DFT results

1. In₂Sc₃YN₆ (No. 10), Sc(In)⁰, 24-atom supercell, referenced to the pure elements: DFT (r2SCAN) E_f -4.53 eV